First-principles data

B2 cobalt monosilicide, Al substitutional on Co, 1 out of 16 by r2SCAN+rVV10 => substitutional energy 3.61 eV
Zr3AlC2 MAX phase [P63/mmc], P substitutional on C, 1 out of 12 by HSE12s => N(E) within ~0.4 eV of EF 0.231 states/eV per atom